Calculated properties

| Compound | Space group | Case | Theory | Result | lab value |
|---|---|---|---|---|---|
| Pt6Sn2B | Fm-3m, cubic | - | r²SCAN | cell volume per atom 15.8 A^3/atom | - |
| Y4NiAu3 | Pmm2, orthorhombic | - | Ziman's formula (on r2SCAN's electron-phonon coupling, with PBEsol's spin-orbit correction) | relative increase in electron-phonon resistivity with temperature at 300 K in r²SCAN (spin-orbit correction included, if any) 0.348 % per K | - |
| cubic barium ruthenate | - | double counting: following, bands: r2scan, kelvin: 600 | r2SCAN+DMFT at 600 K with no U on the anions | change in resistivity ρ on lowering the assumed scattering rate from Γ to Γ/10 63 % | - |
| Mg3AuGa3 | C2/m, monoclinic | - | r²SCAN | mass density 6.01 g cm⁻³; energy above the convex hull of competing phases 19 meV per atom; cohesive energy of the solid 2.72 eV/atom; D(EF) 0.27 per eV per atom | - |
| Ba3Pt4As4 | Immm, orthorhombic | - | r²SCAN | magnetization M 0.00 μB per atom | - |
| Pt2TiO4 | I41/amd | (001) surface | r2SCAN+U | surface formation energy 0.73 J/m² | - |
| La2InO | P4/nmm, tetragonal | - | r²SCAN | K0 59 GPa | - |
| magnesium nitrate | Pa-3, cubic | - | HSE06 | heat of formation -0.87 eV/atom | formation enthalpy = -790.21 kJ/mol (298 K) |
| Fe4Ni3(02-1) slab | P-1, triclinic | - | r²SCAN | surface formation energy 2.30 J/m² | - |
| MgRu2Ir3 | P4mm, tetragonal | - | r²SCAN | magnetization M 0.00 μB per atom | - |
| ScHfAs2 | P4/mmm, tetragonal | - | r²SCAN | cell volume per atom 19.9 A^3/atom | - |
| CrMnSi4 | P6_222, hexagonal | - | r²SCAN | calculated E_gap 0.00 eV | - |
| Na6BeO4 | P6_3mc, hexagonal | - | r2SCAN, of the electrons alone, at long wavelengths | optical birefringence 0.021; refractive index 1.681 | - |
| B2 MgTl | Pm-3m | - | r2SCAN, from the optical spectrum | Drude plasma energy ħω_p 9.35 eV | - |
| PbSbPS(10-17) slab | R3m, rhombohedral | - | r²SCAN | surface formation energy 0.32 J/m² | - |
| KNa5AlAs3 | P-1, triclinic | - | HSE06 | HSE06 lattice thermal conductivity in the a direction at 300 K from the phonon BTE 0.66 W/m·K; lattice thermal conductivity along the b axis at 300 K from the Boltzmann transport equation with HSE06 0.57 W/m·K; lattice thermal conductivity along the c axis at 300 K (BTE, HSE06) 0.64 W/m·K; mean free path above which phonons carry half of the heat at 300 K (Boltzmann transport, HSE06) 6.3 nm; mean phonon thermal conductivity κph at 300 K for isotopically pure material (Boltzmann transport, HSE06) 0.63 W/m·K; fraction of the scattering of heat-carrying phonons arising from four-phonon (4ph) processes in an HSE06 Boltzmann transport calculation at 300 K 11.8 % | - |